First-principles data

Formula	Symmetry	System	Theory	Surface energy σ [J m⁻²]
tetragonal PrPd2Si2	I4/mmm	(103) slab	r²SCAN	1.27
Pb15Tm8SnSb8O48	P1	(110) surface	r²SCAN	1.00
orthorhombic La3Mg2Ag3In	Amm2	(122) slab	r²SCAN	0.91
antiperovskite Ce3AlN	-	(110) slab	r²SCAN	1.15